Sn3Si2C4Ge (space group P1, #1) | r2SCAN (remark: doubtful: it includes the strain energy of another functional's geometry) | alloy formation enthalpy from the I-4 parent compounds Si5C4Ge and Sn5C4Ge 35.66 meV/atom